Simulation summary

- GaP (gallium(III) phosphide), Y substituting for Ga, in its lowest form at each charge: HSE06 (remark: not checked against measurements) change in formation energy at a hydrostatic volume change of -1.5% (charge 0) 162 meV, change in formation energy at a hydrostatic volume change of +1.5% (charge 0) -158 meV, change in formation energy at -2% biaxial strain in the (001) plane (charge 0) 227 meV, change in formation energy at +2% biaxial strain in the (001) plane (charge 0) -257 meV, change in formation energy at -1% strain under uniaxial stress along [110] (charge 0) 56 meV, change in formation energy at +1% strain under uniaxial stress along [110] (charge 0) -63 meV
- CuAu-type In$_{0.5}$Ga$_{0.5}$As, missing In atom next to S substituting for As, an ordered alloy, in its lowest form at each charge: HSE06 (remark: the spin is unsure; not checked against measurements) change in formation energy at a hydrostatic volume change of -1.5% (charge 0) -142 meV, change in formation energy at a hydrostatic volume change of +1.5% (charge 0) 118 meV, change in formation energy at -2% biaxial strain in the (001) plane (charge 0) -384 meV, change in formation energy at +2% biaxial strain in the (001) plane (charge 0) 259 meV, change in formation energy at -1% strain under uniaxial stress along [100] of the tetragonal cell in the most favourable orientation (charge 0) -119 meV, change in formation energy at +1% strain under uniaxial stress along [100] of the tetragonal cell in the most favourable orientation (charge 0) 39 meV
- 4H-carborundum, Cl substituting for C next to B substituting for Si, in its lowest form at each charge: HSE06 (remark: not checked against measurements) change in formation energy at a hydrostatic volume change of -1.5% (charge 0) 111 meV, change in formation energy at a hydrostatic volume change of +1.5% (charge 0) -114 meV, change in formation energy at -2% biaxial strain in the (001) plane (charge 0) 323 meV, change in formation energy at +2% biaxial strain in the (001) plane (charge 0) -422 meV, change in formation energy at -1% strain under uniaxial stress along [100] in the most favourable orientation (charge 0) 38 meV, change in formation energy at +1% strain under uniaxial stress along [100] in the most favourable orientation (charge 0) -116 meV
- GaN (gallium(III) nitride), F interstitial next to Be substituting for Ga, in its lowest form at each charge: HSE06 (remark: not checked against measurements) change in formation energy at a hydrostatic volume change of -1.5% (charge -1, Fermi level at the valence band top) 83 meV, change in formation energy at a hydrostatic volume change of +1.5% (charge -1, Fermi level at the valence band top) -85 meV, change in formation energy at -2% biaxial strain in the (001) plane (charge -1, Fermi level at the valence band top) -292 meV, change in formation energy at -1% strain under uniaxial stress along [100] in the most favourable orientation (charge -1, Fermi level at the valence band top) -88 meV, change in formation energy at +1% strain under uniaxial stress along [100] in the most favourable orientation (charge -1, Fermi level at the valence band top) -9 meV
- rocksalt zirconium mononitride, Pt substituting for Zr: PBEsol (remark: not checked against measurements) change in formation energy at a hydrostatic volume change of -1.5% 103 meV, change in formation energy at a hydrostatic volume change of +1.5% -109 meV, change in formation energy at -2% biaxial strain in the (001) plane in the most favourable orientation 81 meV, change in formation energy at +2% biaxial strain in the (001) plane in the most favourable orientation -346 meV, change in formation energy at -1% strain under uniaxial stress along [100] in the most favourable orientation 15 meV, change in formation energy at +1% strain under uniaxial stress along [100] in the most favourable orientation -75 meV
- ZnSe (zinc(II) selenide), Fe substituting for Zn, in its lowest form at each charge: HSE06 (remark: not checked against measurements) change in formation energy at a hydrostatic volume change of -1.5% (charge +1, Fermi level at the valence band top) 21 meV, change in formation energy at a hydrostatic volume change of +1.5% (charge +1, Fermi level at the valence band top) -21 meV, change in formation energy at -2% biaxial strain in the (001) plane (charge +1, Fermi level at the valence band top) 78 meV, change in formation energy at +2% biaxial strain in the (001) plane (charge +1, Fermi level at the valence band top) 70 meV, change in formation energy at -1% strain under uniaxial stress along [110] (charge +1, Fermi level at the valence band top) 50 meV, change in formation energy at +1% strain under uniaxial stress along [110] (charge +1, Fermi level at the valence band top) 19 meV
- AlN (aluminium nitride), Mg substituting for Al next to Mg substituting for Al, in its lowest form at each charge: HSE06 (remark: not checked against measurements) change in formation energy at a hydrostatic volume change of -1.5% (charge 0) 208 meV, change in formation energy at a hydrostatic volume change of +1.5% (charge 0) -210 meV, change in formation energy at -2% biaxial strain in the (001) plane (charge 0) 671 meV, change in formation energy at +2% biaxial strain in the (001) plane (charge 0) -720 meV, change in formation energy at -1% strain under uniaxial stress along [100] in the most favourable orientation (charge 0) 119 meV, change in formation energy at +1% strain under uniaxial stress along [100] in the most favourable orientation (charge 0) -133 meV
- alpha-quartz silicon dioxide, Sn substituting for Si next to N substituting for O, in its lowest form at each charge: HSE06 (remark: not checked against measurements) change in formation energy at a hydrostatic volume change of -1.5% (charge -1, Fermi level at the valence band top) 54 meV, change in formation energy at a hydrostatic volume change of +1.5% (charge -1, Fermi level at the valence band top) -52 meV, change in formation energy at -2% biaxial strain in the (001) plane (charge -1, Fermi level at the valence band top) 163 meV, change in formation energy at +2% biaxial strain in the (001) plane (charge -1, Fermi level at the valence band top) -160 meV, change in formation energy at -1% strain under uniaxial stress along [100] in the most favourable orientation (charge -1, Fermi level at the valence band top) -1 meV, change in formation energy at +1% strain under uniaxial stress along [100] in the most favourable orientation (charge -1, Fermi level at the valence band top) -78 meV
- ZnO (zinc(II) oxide), Li substituting for Zn next to Li substituting for Zn, in its lowest form at each charge: HSE06 (remark: the pair may not be bound; not checked against measurements) change in formation energy at a hydrostatic volume change of -1.5% (charge -2, Fermi level at the valence band top) -90 meV, change in formation energy at a hydrostatic volume change of +1.5% (charge -2, Fermi level at the valence band top) 70 meV, change in formation energy at -2% biaxial strain in the (001) plane (charge -2, Fermi level at the valence band top) -165 meV, change in formation energy at +2% biaxial strain in the (001) plane (charge -2, Fermi level at the valence band top) 94 meV, change in formation energy at -1% strain under uniaxial stress along [100] in the most favourable orientation (charge -2, Fermi level at the valence band top) -55 meV, change in formation energy at +1% strain under uniaxial stress along [100] in the most favourable orientation (charge -2, Fermi level at the valence band top) -17 meV